DFT results

Calculations on S incorporated on the F sublattice (S_{F}) (site 3 of 3) in Sn2BaF5I [#51] (on 1 of 20 sublattice sites) with HSE06 yield a computed width of the largest electronic gap close to EF of 2.696 eV, a computed E_gap (HOMO-LUMO) of 0.418 eV and a maximum site-projected spin moment of 0.150 μB.
Calculations on Ge incorporated on the Ga sublattice (Ge_{Ga}) in Ga2TaSr3O9 [#164] (on 1 of 4 sublattice sites) with LDA yield a DOS near EF (about ±0.4 eV) of 0.313 states/eV per atom.